Formula & Symmetry & Case & Functional & Remark & Result \\
\hline
amorphous In-Ga-Zn-O (In:Ga:Zn = 3:1:2) & - & O atom (neighbours Ga at 1.83 Å (which has 4 O), In at 2.11 Å (5 O), Zn at 2.18 Å (4 O), In at 2.33 Å (6 O); 1.65 Å from the defect) at an O vacancy (charge +2; the missing O was bonded to 1 In, 2 Ga and 1 Zn; nearest metals Zn at 2.2 Å, Ga at 2.3 Å, Ga at 2.4 Å, In at 2.5 Å and Zn at 3.4 Å) & r2SCAN ΔSCF & not checked against measurements; a learned potential made the glass; without the cell's charged background, about 0.2 eV higher per unit of positive charge & O 1s chemical shift in binding energy, referenced to the average of all O sites in the defect-free film 0.73 eV \\
amorphous Al$_{2}$O$_{3}$ film on amorphous SiO$_{2}$ & - & O atom (bonded to 3 Al at 1.78 to 1.80 Å; 2.3 Å from the defect's centre; 2.8 Å into the amorphous Al2O3 from the interface) at an O vacancy (charge +1; spin moment 1 μB; 2.6 Å into the amorphous Al2O3 from the interface) in a stack & PBEsol ΔSCF on HSE06 geometries & atoms' shifts narrowly missed their lab check; one small model of the interface; the mean of any spin-split line; not converged with the cell's size & O 1s core-level shift relative to the same atom in the defect-free structure 0.70 eV \\
amorphous Al$_{2}$O$_{3}$ film on amorphous In$_{3}$GaZn$_{2}$O$_{8}$ & - & O atom (bonded to 2 Al at 1.72 to 1.73 Å and 1 In at 2.24 Å; 2.9 Å from the defect's centre; 0.6 Å into the amorphous In3GaZn2O8 from the interface) at an O vacancy (charge 0; 1.2 Å into the amorphous Al2O3 from the interface) in a stack & HSE06 ΔSCF & atoms' shifts narrowly missed their lab check; one small model of the interface & O 1s core-level shift relative to the same atom in the defect-free structure -0.20 eV \\
β-gallium(III) oxide & C2/m & C–Zn defect pair (C$_\text{O}$–Zn$_\text{Ga}$), charge +3, on the O site with 3 Ga at 1.84 to 1.94 Å and the Ga site with 4 O at 1.84 to 1.87 Å, atom: O with 1 C at 1.29 Å and 1 Ga at 2.12 Å, 1.3 Å from the defect & PBEsol ΔSCF on r2SCAN geometries & such values missed their lab check & O 1s core-level shift relative to the same site in the perfect crystal 2.52 eV; O 1s core-level shift with respect to the site-averaged pristine bulk value 2.63 eV \\
amorphous In-Ga oxide (In:Ga = 1:5) & - & O atom (of a hydroxyl; neighbours Ga at 1.85 Å (which has 4 O), In at 2.12 Å (6 O); H at 1.019 Å; 1.02 Å from the defect) at interstitial H (charge +1; as a hydroxyl; nearest metals Ga at 2.4 Å, Ga at 2.5 Å, In at 2.5 Å, Ga at 2.7 Å and Ga at 3.3 Å) & HSE06 ΔSCF on r2SCAN geometries & a learned potential made the glass; without the cell's charged background, about 0.2 eV higher per unit of positive charge & O 1s chemical shift in binding energy, referenced to the average of all O sites in the defect-free film 0.69 eV \\
amorphous indium zinc oxide with an atomic In:Zn ratio of 1:5 & - & O atom (neighbours Zn at 1.90 Å (which has 3 O), Zn at 1.98 Å (4 O), Zn at 2.02 Å (4 O), In at 2.44 Å (6 O); 2.45 Å from the defect) at an O vacancy (charge +2; the missing O was bonded to 4 Zn; nearest metals Zn at 2.0 Å, Zn at 2.1 Å, Zn at 2.3 Å, Zn at 2.5 Å and Zn at 3.3 Å) & r2SCAN ΔSCF & not checked against measurements; a learned potential made the glass; includes a lasting rearrangement of the glass; without the cell's charged background, about 0.2 eV higher per unit of positive charge & O 1s chemical shift in binding energy, referenced to the average of all O sites in the defect-free film 0.52 eV \\
amorphous indium zinc oxide with an atomic In:Zn ratio of 1:2 & - & O atom (neighbours Zn at 2.07 Å (which has 4 O), Zn at 2.12 Å (4 O), In at 2.16 Å (5 O), In at 2.20 Å (5 O); 3.0 Å from the defect) at an O vacancy holding one H (charge +1; as H on metal; the missing O was bonded to 1 In and 3 Zn; nearest metals Zn at 1.9 Å, Zn at 2.0 Å, In at 2.3 Å, Zn at 2.6 Å and Zn at 3.4 Å) & LAK ΔSCF on r2SCAN geometries & not checked against measurements; a learned potential made the glass; without the cell's charged background, about 0.2 eV higher per unit of positive charge & O 1s chemical shift in binding energy, referenced to the average of all O sites in the defect-free film -0.26 eV \\
amorphous indium zinc oxide with an atomic In:Zn ratio of 2:1 & - & O atom (neighbours Zn at 2.04 Å (which has 4 O), In at 2.12 Å (5 O), In at 2.31 Å (5 O); 2.66 Å from the defect) at interstitial H (charge -1; as H on metal; nearest metals In at 1.9 Å, In at 2.0 Å, In at 2.2 Å, In at 3.0 Å and Zn at 3.3 Å) & r2SCAN ΔSCF & not checked against measurements; a learned potential made the glass; usually not the lowest form at this charge; includes a lasting rearrangement of the glass; without the cell's charged background, about 0.2 eV higher per unit of positive charge & O 1s chemical shift in binding energy, referenced to the average of all O sites in the defect-free film -0.77 eV \\
amorphous In-Ga-Zn oxide (In:Ga:Zn = 1:3:2) & - & O atom (neighbours Zn at 1.98 Å (which has 5 O), In at 2.05 Å (5 O), In at 2.14 Å (6 O), In at 2.21 Å (6 O)), defect-free, quenched sample 6 & HSE06 ΔSCF on r2SCAN geometries & not checked against measurements; a learned potential made the glass & O 1s chemical shift in binding energy, referenced to the average of all O sites in the defect-free film -0.19 eV \\
amorphous In-Ga-Zn oxide (In:Ga:Zn = 2:1:3) & - & O atom (neighbours Ga at 1.82 Å (which has 4 O), Zn at 1.90 Å (4 O), In at 2.21 Å (6 O), In at 2.63 Å (6 O)), defect-free, quenched sample 3 & r2SCAN ΔSCF & not checked against measurements; a learned potential made the glass & O 1s chemical shift in binding energy, referenced to the average of all O sites in the defect-free film 0.26 eV \\
hydroxylated hexagonal La$_{2}$O$_{3}$(0001) (10.0 OH/nm²) & - & O atom (in C3H8AlO2; bonded to H and Al; accepting an H bond from O) of the adsorbed product of the step O-AlMe(OiPr)* + H2O → O-Al(OH)(OiPr)* + CH4 (earlier: AlMe2(OiPr) monomer binds at O-H and loses Me as CH4), areal coverage of 0.83 per square nanometer & r2SCAN ΔSCF on r2SCAN+rVV10 geometries & not checked against measurements; one of several forms of this termination; the surface is metastable, as it has a lower form; the product may have lower forms; a little less sure, as it converged slowly & O 1s CLS relative to O coordinated to 2 H in an isolated H$_{2}$O molecule -4.12 eV; electronic relaxation part of the oxygen 1s XPS shift, referenced to O attached to 2 H in H$_{2}$O vapour -2.41 eV \\
amorphous InGaZnO$_{4}$ capped with amorphous SiO$_{2}$ (model no. 2) & - & O atom (bonded to 1 H at 0.97 Å, 1 Si at 1.70 Å and 1 In at 2.23 Å; bonded to the added H; 0.6 Å into the amorphous SiO2 from the interface) at N on O's site with added H (charge +6; 0.2 Å into the amorphous InGaZnO4 from the interface) in a stack & HSE06 ΔSCF & atoms' shifts narrowly missed their lab check; one small model of the interface; includes a wider rearrangement of the stack; an unsure alignment; includes this model's interface dipole & O 1s XPS peak shift toward higher binding energy from the average position inside the amorphous InGaZnO$_{4}$ before the defect is introduced 4.31 eV \\
Al$_{2}$O$_{3}$/cation-terminated In$_{0.5}$Ga$_{0.5}$As(001) & - & O atom (bonded to 3 Al at 1.76 to 1.84 Å; 3.4 Å from the defect's centre; 2.3 Å into the amorphous Al2O3 from the interface) at a Ga dangling bond (backed by two As and one O) with added F (charge 0; 0.1 Å into the In0.5Ga0.5As from the interface) in a stack & HSE06 ΔSCF & atoms' shifts narrowly missed their lab check; one small model of the interface; the alloy is an ordered stand-in & O 1s core-level shift relative to the same atom in the defect-free structure -0.06 eV \\
amorphous gallium zinc oxide with an atomic Ga:Zn ratio of 1:2 & - & O atom (neighbours Ga at 1.85 Å (which has 4 O), Zn at 1.94 Å (4 O), Zn at 1.94 Å (4 O), Zn at 2.32 Å (3 O); 2.58 Å from the defect) at an O vacancy holding one H (charge -1; as H on metal; the missing O was bonded to 1 Ga and 2 Zn; nearest metals Zn at 1.5 Å, Ga at 1.6 Å, Zn at 1.9 Å, Ga at 3.2 Å and Zn at 3.2 Å) & HSE06 ΔSCF on r2SCAN geometries & not checked against measurements; a learned potential made the glass; metals trap two of the electrons, and in HSE06 such forms are almost never as stable as charge +1; without the cell's charged background, about 0.2 eV higher per unit of positive charge & O 1s chemical shift in binding energy, referenced to the average of all O sites in the defect-free film -0.10 eV \\
wurtzite beryllia & - & B–H defect pair (B$_\text{Be}$–H$_\text{i}$), charge 0, atom: O with 3 Be at 1.57 Å, 2.4 Å from the defect & r2SCAN ΔSCF & such values missed their lab check & O 1s XPS chemical shift relative to the defect-free host -1.41 eV; O 1s initial-state CLS vs. defect-free bulk -1.36 eV; final-state term of the O 1s CLS (referenced to the defect-free bulk) -0.05 eV \\
amorphous In-Ga-Zn oxide (In:Ga:Zn = 1:3:6) & - & O atom (neighbours Ga at 1.81 Å (which has 4 O), Zn at 1.92 Å (4 O), Zn at 1.97 Å (4 O)), defect-free, quenched sample 8 & HSE06 ΔSCF on r2SCAN geometries & not checked against measurements; a learned potential made the glass & O 1s chemical shift in binding energy, referenced to the average of all O sites in the defect-free film -0.14 eV \\
amorphous indium zinc oxide with an atomic In:Zn ratio of 1:3 & - & O atom (neighbours Zn at 1.99 Å (which has 5 O), Zn at 2.01 Å (4 O), Zn at 2.07 Å (4 O), In at 2.09 Å (6 O); 2.42 Å from the defect) at interstitial H (charge -1; as H on metal; nearest metals Zn at 1.6 Å, In at 1.9 Å, Zn at 2.7 Å, Zn at 3.0 Å and Zn at 3.1 Å) & HSE06 ΔSCF on r2SCAN geometries & not checked against measurements; a learned potential made the glass; usually not the lowest form at this charge; without the cell's charged background, about 0.2 eV higher per unit of positive charge & O 1s chemical shift in binding energy, referenced to the average of all O sites in the defect-free film -0.73 eV \\
C-type scandia & - & Mg–H defect pair (Mg$_\text{Sc}$–H$_\text{i}$), charge 0, on the Sc site with 6 O at 2.08 to 2.16 Å, atom: O with 1 H at 1.02 Å, 1 Mg at 2.19 Å, 3 Sc at 2.21 to 2.36 Å and 1 O at 2.55 Å, 1.0 Å from the defect & r2SCAN ΔSCF & such values missed their lab check & O 1s XPS chemical shift relative to the defect-free host 1.75 eV; O 1s initial-state CLS vs. defect-free bulk 1.08 eV; final-state term of the O 1s CLS (referenced to the defect-free bulk) 0.67 eV \\
amorphous In-Ga-Zn-O (In:Ga:Zn = 1:4:1) & - & O atom (neighbours Ga at 1.82 Å (which has 4 O), Ga at 1.87 Å (5 O), Ga at 2.03 Å (5 O); 2.81 Å from the defect) at an O vacancy (charge 0; the missing O was bonded to 1 In and 2 Ga; nearest metals Ga at 1.8 Å, In at 1.8 Å, Ga at 2.6 Å, Ga at 3.3 Å and Ga at 3.3 Å) & r2SCAN ΔSCF & not checked against measurements; a learned potential made the glass & O 1s chemical shift in binding energy, referenced to the average of all O sites in the defect-free film -0.27 eV \\
amorphous gallium zinc oxide with an atomic Ga:Zn ratio of 2:1 & - & O atom (neighbours Ga at 1.81 Å (which has 4 O), Ga at 1.91 Å (5 O), Zn at 1.99 Å (4 O)), sample 4, generated by quenching, no defect introduced & r2SCAN ΔSCF & not checked against measurements; a learned potential made the glass & O 1s chemical shift in binding energy, referenced to the average of all O sites in the defect-free film -0.20 eV \\
amorphous ZrO2 on amorphous Al2O3 & - & O atom (bonded to 1 Al at 1.86 Å and 2 Zr at 2.09 to 2.14 Å; 2.3 Å from the defect's centre; 0.1 Å into the amorphous ZrO2 from the interface) at an O vacancy (charge +2; 1.8 Å into the amorphous ZrO2 from the interface) in a stack & PBEsol ΔSCF on HSE06 geometries & atoms' shifts narrowly missed their lab check; one small model of the interface; includes a wider rearrangement of the stack & O 1s core-level shift relative to the same atom in the defect-free structure 0.75 eV; O 1s binding-energy shift excluding final-state screening, vs. the same atom with no defect 0.80 eV; O 1s chemical shift due to final-state effects, relative to the same atom in the defect-free system -0.05 eV \\
amorphous gallium zinc oxide with an atomic Ga:Zn ratio of 1:1 & - & O atom (neighbours Ga at 1.83 Å (which has 4 O), Zn at 1.97 Å (4 O), Zn at 2.07 Å (4 O), Zn at 2.31 Å (4 O)), sample 3, generated by quenching, no defect introduced & HSE06 ΔSCF on r2SCAN geometries & not checked against measurements; a learned potential made the glass & O 1s chemical shift in binding energy, referenced to the average of all O sites in the defect-free film -0.25 eV \\
bare monoclinic ZrO2(-111) & - & O atom (bonded to C; one of 3 alike) of intact adsorbed dicobalt hexacarbonyl tert-butylacetylene, coverage 0.75 per nm² & r2SCAN ΔSCF on r2SCAN+rVV10 geometries & not checked against measurements; at best metastable, as a reacted form is lower; less sure, as electrons probably drifted into a level that the hole pulls down & core-level O 1s binding-energy shift (relative to O bonded to C in gaseous CCTBA) -1.40 eV; final-state (screening) part of the O 1s shift (relative to O bonded to C in gaseous CCTBA) -1.12 eV \\
amorphous In-Ga oxide (In:Ga = 2:1) & - & O atom (neighbours Ga at 1.98 Å (which has 4 O), Ga at 2.16 Å (6 O), In at 2.19 Å (6 O), In at 2.24 Å (5 O); 2.29 Å from the defect) at an O vacancy holding one H (charge +1; as H on metal; the missing O was bonded to 1 In and 2 Ga; nearest metals Ga at 1.8 Å, Ga at 2.0 Å, In at 2.6 Å, In at 3.3 Å and In at 3.3 Å) & HSE06 ΔSCF on r2SCAN geometries & not checked against measurements; a learned potential made the glass; without the cell's charged background, about 0.2 eV higher per unit of positive charge & O 1s chemical shift in binding energy, referenced to the average of all O sites in the defect-free film 0.46 eV \\
α-cristobalite SiO$_{2}$(101) surface with 4.9 single silanol groups per nm² & - & O atom (in C4H13N2O3Si; bonded to 2 O) of the adsorbed product of the step O-SiH(NMe2)2* + O3 → O-Si(NMe2)2(OOOH)* (earlier: SiH(NMe2)3 binds at O-H and loses NMe2 as HNMe2), areal coverage of 0.61 per square nanometer & r2SCAN ΔSCF on r2SCAN+rVV10 geometries & not checked against measurements; the product may have lower forms; less sure, as electrons probably drifted into a level that the hole pulls down & ΔBE(O 1s) relative to the O atom bonded to 2 O atoms in O$_{3}$(g) -6.67 eV; screening (final-state) part of the O 1s binding-energy shift vs. O bonded to 2 O in O$_{3}$(g) -2.40 eV \\
amorphous In-Ga-Zn oxide (In:Ga:Zn = 2:1:2) & - & O atom (of those within 4 Å) whose 1s level changes most at an O vacancy (charge +2) & r2SCAN ΔSCF & not checked against measurements; a learned potential made the glass; without the cell's charged background, about 0.2 eV higher per unit of positive charge; some sites include a lasting rearrangement of the glass & mean shift in O 1s core-electron binding energy (ΔCEBE) across 31 sites, measured from the oxygen average in the defect-free film 0.36 eV; lowest of 31 site-resolved oxygen 1s binding-energy shifts, with the oxygen mean in the defect-free film taken as zero -0.72 eV; O 1s core-level shift (CLS) from the mean O 1s BE of the defect-free film, maximum across 31 sites 1.08 eV; mean core-level binding-energy shift ΔE$_{B}$ of O 1s (3 sites bonded to 2 In and 1 Ga, zero at the O average of the defect-free film) 0.41 eV; O 1s ⟨ΔE$_{b}$⟩ over the 5 sites with bonds to 2 In, 1 Ga and 1 Zn (zero at the mean O binding energy of the film without defects) 0.54 eV; mean core-level binding-energy shift ΔE$_{B}$ of O 1s (3 sites bonded to 2 In and 2 Zn, zero at the O average of the defect-free film) -0.06 eV \\
amorphous In-Ga-Zn-O (In:Ga:Zn = 5:1:6) & - & O atom (of a hydroxyl; neighbours Zn at 2.07 Å (which has 4 O), In at 2.22 Å (6 O), In at 2.35 Å (6 O); H at 1.016 Å; 1.02 Å from the defect) at interstitial H (charge -1; as a hydroxyl; nearest metals Zn at 2.2 Å, Zn at 2.4 Å, In at 2.5 Å, Zn at 2.7 Å and In at 2.7 Å) & r2SCAN ΔSCF & a learned potential made the glass; it may ionize in a larger cell; metals trap two of the electrons, and in HSE06 such forms are almost never as stable as charge +1; without the cell's charged background, about 0.2 eV higher per unit of positive charge & O 1s chemical shift in binding energy, referenced to the average of all O sites in the defect-free film 1.11 eV \\
hydroxylated (0001) slab of wurtzite ZnO (bridging OH: 5.6 nm⁻²) & - & O atom (in HOZn; bonded to H and Zn, and to Zn of the surface) of the adsorbed product of the step O-ZnMe* + H2O → O-Zn(OH)* + CH4 (earlier: ZnMe2 binds at O-H and loses Me as CH4), areal coverage of 0.92 per square nanometer & PBEsol ΔSCF on r2SCAN+rVV10 geometries & not checked against measurements; the slab has an unscreened polarization field; the product may have lower forms & O 1s CLS relative to O coordinated to 2 H in an isolated H$_{2}$O molecule -5.18 eV \\
clean Cu(100) surface & - & O atom (bonded to H and C) of intact adsorbed acetic acid, areal coverage of 0.99 per square nanometer & RPBE ΔSCF on r2SCAN+rVV10 geometries & not checked against measurements & O 1s BE shift (adsorbate-free surface WF added, ref. O bound to H and C in AcOH gas) -2.06 eV \\
amorphous InGaZnO4 & - & O atom (neighbours In at 2.08 Å (which has 5 O), In at 2.12 Å (4 O), In at 2.38 Å (4 O); H at 2.25 Å; 2.16 Å from the defect) at an O vacancy with one H 3.5 Å away (charge -1; as H on metal; the missing O was bonded to 3 In and 1 Ga; the metals nearest to the vacant site are In at 1.6 Å, In at 1.8 Å, In at 2.2 Å, Zn at 3.5 Å and Ga at 3.6 Å) & LAK ΔSCF on r2SCAN geometries & not checked against measurements; a learned potential made the glass; metals trap two of the electrons, and in HSE06 such forms are almost never as stable as charge +1; without the cell's charged background, about 0.2 eV higher per unit of positive charge & O 1s chemical shift in binding energy, referenced to the average of all O sites in the defect-free film -1.27 eV \\
amorphous-Al$_{2}$O$_{3}$/bixbyite-In$_{2}$O$_{3}$(001) stack & - & O atom (bonded to 3 Al at 1.78 to 2.06 Å; 2.2 Å from the defect's centre; 5.4 Å into the amorphous Al2O3 from the other interface) at interstitial H (charge +1; 4.2 Å into the amorphous Al2O3 from the interface) in a stack & HSE06 ΔSCF & atoms' shifts narrowly missed their lab check; one small model of the interface; includes a wider rearrangement of the stack & O 1s core-level shift relative to the same atom in the defect-free structure 0.78 eV \\
bare GaN(10-10) & - & O atom (bonded to C, and to Ga of the surface) of intact adsorbed CoCp(CO)2, coverage 1.01 per nm² & PBEsol ΔSCF on r2SCAN+rVV10 geometries & not checked against measurements & core-level O 1s binding-energy shift (relative to O bonded to C in gaseous CoCp(CO)2) -2.19 eV \\